Computed values

Calculations on a surface Al atom (bonded to 3 O, and to Cl of the adsorbate; 0.2 Å above the adsorbate-free surface's top heavy atom) beside intact adsorbed Cl2 on pristine (0001) facet of α-phase Al₂O₃ (coverage 0.73 per nm²) with r2SCAN+rVV10 (remark: at best metastable, as a reacted form is lower) yield a shortest bond length Al-O of 1.69 Å, a longest bond length Al-O of 1.73 Å and a bond length Al-Cl (to the adsorbate) of 2.36 Å.